DFT results

ScPS (space group No. 62) by HSE => calculated lowest direct bandgap 0.89 eV, bandgap calculated with spin–orbit coupling (SOC) 0.06 eV, calculated smallest same-k valence-to-conduction gap with SOC 0.88 eV
CuTl2GeBr5 (space group No. 36) by r2SCAN+rVV10 => size of the Ge NMR quadrupolar coupling CQ 21.5 MHz, highest nuclear quadrupole resonance frequency of germanium 3.57 MHz
ordered Hg0.5Zn0.5Te (space group No. 31) by r2SCAN+rVV10 => mean Hg Bader volume 29.1 Å³, mean Zn Bader volume 17.2 Å³, mean Te Bader volume 39.2 Å³
AgMg2Ca3 (space group No. 65) by r²SCAN => V/N 29.0 Å^3/atom
UCe2S5 (space group No. 62) by r²SCAN => μ0M 0.25 T
RhTe5 (space group No. 65) by r2SCAN+rVV10 => per-atom electron population of the occupied Rh(4d) states 8.4, occupied Rh 4d band centre relative to EF -2.30 eV, per-atom electron population of the occupied Te(5s) states 1.9, occupied Te 5s band centre relative to EF -11.59 eV, per-atom electron population of the occupied Te(5p) states 4.0, occupied Te 5p band centre relative to EF -3.42 eV
Zn3Au2IrZr3 (space group No. 189) by r²SCAN => density of states at the Fermi energy including spin-orbit interaction 0.47 per eV per atom
K3ScOs2O9 (space group P-3m1) by r²SCAN => per-atom electron population of the occupied O(2p) states 4.9, occupied O 2p band centre relative to EF -4.02 eV
Rb3La3PuS8 (space group R-3m) by r2SCAN+rVV10 => mh* (ab plane) 1.5 m_0, mh* (∥ c) 12 m_0
Al3Ga4Ba (space group No. 123) by r²SCAN => real dielectric function ε1(633 nm) -4.0, ε″(633 nm) 27
Mn3CsO6 (space group No. 5) by r2SCAN+U => formation energy -1.97 eV per atom
Sr4SbAsO (space group No. 107) by GW (G0W0@r2SCAN) => calculated VBM–CBM gap 2.25 eV